{"compound": "thermal ALD of WSi2 on Si-terminated tetragonal WSi2(112) from W((CH3)3CN)2(N(CH3)2)2, then Si2H6", "system": "doses: 10 Pa for 2 s then 100 Pa for 10 s, with 5 s purges", "method": "a mean-field microkinetic model on optB88-vdW//rev-vdW-DF2 (worse than guessing on published processes)", "remark": "this model missed its lab check; growth from the precursor alone may be false; the model has no sink for the precursor's carbon, so any that stays limits growth; saturation is unsure, as dense layers rebuild the surface; no growth of WSi2, with solid Si3N4 favoured; that may be false, as this functional puts deposition too far uphill", "net Si deposition per ALD cycle at 100 °C [atoms/nm²]": 0.00, "net W deposition per ALD cycle at 100 °C [atoms/nm²]": 0.00, "net Si deposition per ALD cycle at 200 °C [atoms/nm²]": 0.00, "net W deposition per ALD cycle at 200 °C [atoms/nm²]": 0.00, "net Si deposition per ALD cycle at 400 °C [atoms/nm²]": 0.00, "net W deposition per ALD cycle at 400 °C [atoms/nm²]": 0.00}
{"compound": "thermal ALD of TiSi2 on Si-terminated C49-TiSi2(021) (axes a < c < b) from Ti(N(CH3)2)4, then SiH3N(CH3)2", "system": "doses: 10 Pa for 2 s then 100 Pa for 10 s, with 5 s purges", "method": "a mean-field microkinetic model on rev-vdW-DF2 (worse than guessing on published processes)", "remark": "this model missed its lab check; the model has no sink for the precursor's carbon, so any that stays limits growth; no growth of TiSi2, with solid SiC favoured; that may be false, as this functional puts deposition too far uphill", "net Si deposition per ALD cycle at 400 °C [atoms/nm²]": 0.00, "net Ti deposition per ALD cycle at 400 °C [atoms/nm²]": 0.00}
{"compound": "thermal ALD of TaSi2 on Si-terminated TaSi2(10-12) from TaCp(CO)4, then SiH2Cl2", "system": "doses: 10 Pa for 2 s then 100 Pa for 10 s, with 5 s purges", "method": "a mean-field microkinetic model on rev-vdW-DF2 (worse than guessing on published processes)", "remark": "this model missed its lab check; the model has no sink for the precursor's carbon, so any that stays limits growth; some by-products' volatility is assumed; saturation is unsure, as dense layers rebuild the surface; no growth of TaSi2, with solid SiC favoured; that may be false, as this functional puts deposition too far uphill", "net Si deposition per ALD cycle at 100 °C [atoms/nm²]": 0.00, "net Ta deposition per ALD cycle at 100 °C [atoms/nm²]": 0.00, "net Si deposition per ALD cycle at 200 °C [atoms/nm²]": 0.00, "net Ta deposition per ALD cycle at 200 °C [atoms/nm²]": 0.00, "net Si deposition per ALD cycle at 300 °C [atoms/nm²]": 0.00, "net Ta deposition per ALD cycle at 300 °C [atoms/nm²]": 0.00}